DFT results

According to r2SCAN+U, orthorhombic lithium ferrite (space group Imma, No. 74) has a formation energy of -1.76 eV/atom. At the r2SCAN+U level, tetragonal TiLiF4 (space group I41/a, No. 88) shows a formation energy of -3.51 eV/atom. At the PBE level, monoclinic MgScO4B (space group C2/m, No. 12) shows a formation energy of -2.92 eV/atom. According to r2SCAN+rVV10, cubic TlK2Sb (space group Fm-3m, No. 225) has a formation energy of -0.35 eV/atom. At the r2SCAN level, monoclinic Ca5Li2B2N6 (space group C2, No. 5) shows a formation energy of -1.13 eV/atom. At the r2SCAN+U level, tetragonal Mn3O2F4 (space group P41212, No. 92) shows a formation energy of -2.54 eV/atom. According to r2SCAN, BaCd2Tl2 (space group I4/mmm) has a formation energy of -0.34 eV/atom. At the r2SCAN level, CuScZr2S6 (space group P-31m) shows a formation energy of -1.64 eV/atom. According to r2SCAN+U, TlVCl3 (space group Pm-3m) has a formation energy of -1.43 eV/atom. According to PBE, pyrite-type nickel diarsenide has a formation energy of -0.24 eV/atom. At the r2SCAN level, hexagonal HfK2O3 (space group P63/mcm, No. 193) shows a formation energy of -2.63 eV/atom. According to r2SCAN+U, MnCr2O4 (space group Fd-3m) has a formation energy of -2.34 eV/atom. According to r2SCAN, BaZnSb2 (space group Imm2) has a formation energy of -0.76 eV/atom. According to r2SCAN, cubic cesium thallium trichloride (space group Fm-3m, No. 225) has a formation energy of -1.57 eV/atom. According to PBE, chalcopyrite copper gallium sulfide has a formation energy of -0.59 eV/atom. At the HSEsol level, Sr3BiO3Br3 (space group R3m) shows a formation energy of -2.34 eV/atom. At the PBE level, orthorhombic PdP2O6 (space group Pmna, No. 53) shows a formation energy of -1.70 eV/atom. According to r2SCAN+rVV10, triclinic Mg8O9H2 (space group P-1, No. 2) has a formation energy of -2.69 eV/atom. At the r2SCAN level, Cs5PtAu3 (space group Aea2) shows a formation energy of -0.27 eV/atom. According to r2SCAN, Li7Au2As3 (space group P-3m1) (no spin) has a formation energy of -0.61 eV/atom. Experiment gives PbF2 (phase not stated) a formation enthalpy of -159.5 kcal/mol, or -2.306 eV/atom (298 K). According to PBE, PbF2 (space group P63/mmc) has a formation energy of -2.22 eV/atom. According to HSE06, monoclinic HgMgCa4P4 (space group Cm, No. 8) has a formation energy of -1.05 eV/atom. According to PBE, CsCuThSe3 (space group Cmcm) has a formation energy of -1.37 eV/atom. At the r2SCAN level, tetragonal FeTa4P (space group P4/mcc, No. 124) shows a formation energy of -0.38 eV/atom.